r²SCAN+D3(BJ)+SOC run on Y3PtAl3Ge2 [P-62m], (10-10) face, film 12.0 angstroms in thickness finished: surface formation energy = 1.29 J/m²
PBEsol+U run on Ba2TiSnO6 [Fm-3m], neutral Ti vacancy, 40-atom cell (remark: doubtful: the moment doesn't fit the electron count, so bands are partly filled on this k-mesh) finished: net spin magnetization integrated over the cell = 3.534 Bohr magnetons, largest local magnetic moment (spin contribution) = 0.301 Bohr magnetons
LDA run on Mo2SSe2Te [Cm], Sb incorporated on the Te sublattice (site 2 of 2), 1 of 4 replaced (remark: doubtful: it includes the strain energy of another functional's geometry) finished: ΔE_sub = 1.11 eV
HSE06 run on ordered BaSe0.8Te0.2 [Immm], (100) face, film 7.0 angstroms in thickness finished: mean nearest-neighbour distance = 3.248 Å, z_max − z_min of the slab's atomic positions = 5.080 Å, shortest interatomic distance = 3.215 Å